Simulation summary

Q: What does BEEF-vdW give for Ni2TiLaGe2 in P-3m1?
A: The V/N is 18 A^3/atom.

Q: What does DFT-PBEsol give for Ga6Hg2CdHf3 in C2/m (P = 6 GPa)?
A: The D(E) averaged from about 0.4 eV below to about 0.4 eV above EF is 0.307 states/eV per atom.

Task: estimate the r2SCAN+D3(BJ) result for CuOF in C2/m (remark: doubtful).
Answer: V/N 12 A^3/atom

Task: estimate the mBEEF result for VW2Se4Te2 in P3m1.
Answer: D(E) averaged from about 0.2 eV below to about 0.2 eV above EF 0.081 states/eV per atom, degree of spin polarisation around EF -93.39 % and highest spin magnetic moment among all atomic sites 1.161 Bohr magnetons

Task: estimate the DFT (r2SCAN) result for La2Ir3GaSi4 in P-4m2 (at 3 GPa).
Answer: volume change -1.876 %

Q: What does EAM (force field) give for Pt in Fm-3m?
A: The longitudinal sound speed in the polycrystalline material is 4.111 km s⁻¹, the S-wave velocity of the polycrystalline material is 1.700 km s⁻¹ and the Debye temperature from elastic constants is 231.9 K.
Measurements on it find a longitudinal speed of sound of 4.15 km/s, a transverse speed of sound of 1.67 km/s (polycrystal, 293 K) and a Debye temperature of 225 K (average value).

Q: What does MACE-MPA-0 (machine-learned potential) give for CoCu2Mo in Cmcm?
A: The enthalpy of formation is 0.2 eV per atom.

Task: estimate the DFT-PBEsol result for Hg4MgSe2Te3 in R3m.
Answer: enthalpy of formation -0.3 eV per atom

Q: What does hybrid DFT (HSE06) give for Gd4SnPTe2 in Imma (C2/m order with 46% unlike pairs)?
A: The calculated bandgap is 0.0 eV.

Q: What does DFT-PBEsol give for LuNi5 in P6/mmm (+2% uniaxial strain along [0001])?
A: The magnetization M is 0.2 μB per atom.

Task: estimate the SevenNet-l3i5 (machine-learned potential) result for V3Si2C2N3 in R3m.
Answer: V/N 9 A^3/atom

Q: What does hybrid DFT (HSE06) give for thortveitite (Sc2Si2O7) in C2/m?
A: The calculated bandgap is 6.4 eV.